Computed values

## gas-phase electron-impact dissociative ionization e + BClI → BI⁺ + Cl + 2e
r2SCAN-D4//ωB97X-D3(BJ) results
remark: not checked against measurements
0 K thermochemical limit for the reaction: 13.01 eV

## gas-phase ion-pair dissociation e⁻ + TaOCl3 → TaCl3⁺ + O⁻ + e⁻
ωB97M-V//ωB97X-D3(BJ) results
remark: not checked against measurements
0 K thermochemical limit for the reaction: 14.13 eV

## gas-phase ion-pair formation e⁻ + ZnF(acac) → Zn(acac)⁺ + F⁻ + e⁻, acac: acetylacetonato
ωB97M-V//ωB97X-D3(BJ) results
remark: not checked against measurements
0 K thermochemical limit for the reaction: 8.76 eV

## the gas-phase dissociative ionization e⁻ + NbO(NH2) → NbO + NH2⁺ + 2 e⁻
B2GP-PLYP-D3(BJ)//ωB97X-D3(BJ) results
remark: not checked against measurements
0 K thermochemical limit for the reaction: 14.72 eV

## gas-phase dissociative ionization e⁻ + B(CH2Ph)Cl2 → B(CH2Ph)Cl⁺ (rearranged) + Cl + 2 e⁻
r2SCAN-D4//ωB97X-D3(BJ) results
remark: not checked against measurements
0 K thermochemical limit for the reaction: 11.32 eV

## gas-phase electron-impact dissociative ionization CuCl(NH2) + e⁻ → NH2⁺ + CuCl + 2e⁻
PBE0-D3(BJ)//ωB97X-D3(BJ) results
remark: not checked against measurements; the double hybrid and the other functionals disagree
0 K thermochemical limit for the reaction: 13.52 eV

## gas-phase dissociative electron attachment e⁻ + YCl2(OEt) → YCl(OEt)⁻ + Cl
r2SCAN-D4//ωB97X-D3(BJ) results
remark: not checked against measurements
0 K thermochemical limit for the reaction: 4.40 eV

## gas-phase electron-impact dissociative ionization e + V(O)H → VO⁺ + H + 2e
PBE0-D3(BJ)//ωB97X-D3(BJ) results
remark: not checked against measurements
0 K thermochemical limit for the reaction: 9.76 eV

## the gas-phase dissociative electron attachment e⁻ + ZnMe(dmp) → ZnMe⁻ + dmp, dmp: 3-dimethylaminopropyl
r2SCAN-D4//ωB97X-D3(BJ) results
remark: not checked against measurements
0 K thermochemical limit for the reaction: 2.39 eV

## reaction ZrOCl(g) + e⁻ → ZrO(g) + Cl⁻(g)
r2SCAN-D4//ωB97X-D3(BJ) results
remark: not checked against measurements; a ground state's spin is unsure
0 K thermochemical limit for the reaction: 1.39 eV

## electron-induced heterolytic cleavage of gas-phase Pd(OAc) into the Pd cation and the OAc anion
CCSD(T)//ωB97X-D3(BJ) results
remark: not checked against measurements
0 K thermochemical limit for the reaction: 8.00 eV

## gas-phase dissociative electron attachment e⁻ + AlCpH2 → AlCpH + H⁻
r2SCAN-D4//ωB97X-D3(BJ) results
remark: not checked against measurements
0 K thermochemical limit for the reaction: 2.50 eV

## the gas-phase dissociative ionization e⁻ + MoCl3(OtBu) → MoCl2(OtBu) + Cl⁺ + 2 e⁻
PBE0-D3(BJ)//ωB97X-D3(BJ) results
remark: not checked against measurements
0 K thermochemical limit for the reaction: 16.40 eV

## gas-phase ion-pair dissociation e⁻ + MnI(CO) → Mn(CO)⁺ + I⁻ + e⁻
ωB97M-V//ωB97X-D3(BJ) results
remark: not checked against measurements
0 K thermochemical limit for the reaction: 6.80 eV

## reaction GeBr3I(g) + e⁻ → GeBr2I(g) + Br⁻(g)
ωB97M-V//ωB97X-D3(BJ) results
remark: not checked against measurements
0 K thermochemical limit for the reaction: -0.31 eV

## the gas-phase dissociative electron attachment e⁻ + ZrF2Cl → ZrFCl + F⁻
ωB97M-V//ωB97X-D3(BJ) results
remark: not checked against measurements
0 K thermochemical limit for the reaction: 3.57 eV

## polar dissociation of an isolated IrCl(CO)2 molecule to IrCl(CO)⁻ and CO⁺ by electron impact
PBE0-D3(BJ)//ωB97X-D3(BJ) results
remark: not checked against measurements
0 K thermochemical limit for the reaction: 13.50 eV

## the gas-phase dissociative ionization e⁻ + TiCpCl2 → TiCpCl + Cl⁺ + 2 e⁻
CCSD(T)//ωB97X-D3(BJ) results
remark: not checked against measurements
0 K thermochemical limit for the reaction: 17.46 eV

## the gas-phase dissociative ionization e⁻ + BMe2(SiCl3) → BMe2⁺ + SiCl3 + 2 e⁻
ωB97M-V//ωB97X-D3(BJ) results
remark: not checked against measurements
0 K thermochemical limit for the reaction: 9.78 eV

## gas-phase ion-pair dissociation e⁻ + ZrCl(NH2)3 → Zr(NH2)3⁺ + Cl⁻ + e⁻
B2GP-PLYP-D3(BJ)//ωB97X-D3(BJ) results
remark: not checked against measurements
0 K thermochemical limit for the reaction: 7.50 eV

## gas-phase dissociative electron attachment e⁻ + Zr(OMe)4 → Zr(OMe)3⁻ + OCH3
B2GP-PLYP-D3(BJ)//ωB97X-D3(BJ) results
remark: not checked against measurements
0 K thermochemical limit for the reaction: 4.61 eV

## gas-phase ion-pair formation e⁻ + W(CO)4(NCMe) → W(CO)3(NCMe)⁻ + CO⁺ + e⁻, NCMe: acetonitrile
r2SCAN-D4//ωB97X-D3(BJ) results
remark: not checked against measurements
0 K thermochemical limit for the reaction: 14.09 eV

## the gas-phase dissociative ionization e⁻ + WSCl4 → WSCl3⁺ + Cl + 2 e⁻
B2GP-PLYP-D3(BJ)//ωB97X-D3(BJ) results
remark: not checked against measurements
0 K thermochemical limit for the reaction: 10.56 eV

## gas-phase dissociative electron attachment e⁻ + Si(OH)2(OEt) → Si(OH)2 + OEt⁻
r2SCAN-D4//ωB97X-D3(BJ) results
remark: not checked against measurements
0 K thermochemical limit for the reaction: 1.41 eV

## gas-phase dissociative ionization e⁻ + SiCpF3 → SiCpF2 + F⁺ + 2 e⁻
B2GP-PLYP-D3(BJ)//ωB97X-D3(BJ) results
remark: not checked against measurements
0 K thermochemical limit for the reaction: 24.27 eV

## gas-phase DEA channel Zr(OH)4 + e⁻ → Zr(OH)3 + OH⁻
CCSD(T)//ωB97X-D3(BJ) results
remark: not checked against measurements
0 K thermochemical limit for the reaction: 3.64 eV

## gas-phase dissociative ionization e⁻ + Zr(MeCp)Me(OMe) → ZrMe(OMe) + MeCp⁺ + 2 e⁻
ωB97M-V//ωB97X-D3(BJ) results
remark: not checked against measurements; a ground state's spin is unsure
0 K thermochemical limit for the reaction: 12.69 eV

## gas-phase dissociative ionization e⁻ + SiPh → Si⁺ + Ph + 2 e⁻
r2SCAN-D4//ωB97X-D3(BJ) results
remark: not checked against measurements
0 K thermochemical limit for the reaction: 11.67 eV

## gas-phase dissociative electron attachment e⁻ + Te(vinyl)Cl → TeCl⁻ + C2H3
ωB97M-V//ωB97X-D3(BJ) results
remark: not checked against measurements
0 K thermochemical limit for the reaction: 0.27 eV

## gas-phase ion-pair formation e⁻ + AsH(NMe2) → AsH⁻ + NMe2⁺ + e⁻
r2SCAN-D4//ωB97X-D3(BJ) results
remark: not checked against measurements; a ground state's spin is unsure; the ion is taken intact, though it has a lower isomer
0 K thermochemical limit for the reaction: 9.78 eV

## the gas-phase dissociative electron attachment e⁻ + WSCl → WCl + S⁻
ωB97M-V//ωB97X-D3(BJ) results
remark: not checked against measurements
0 K thermochemical limit for the reaction: 3.33 eV

## gas-phase dissociative electron attachment e⁻ + C2H3F → CHF=CH + H⁻, parent molecule: fluoroethylene
PBE0-D3(BJ)//ωB97X-D3(BJ) results
remark: not checked against measurements
0 K thermochemical limit for the reaction: 4.18 eV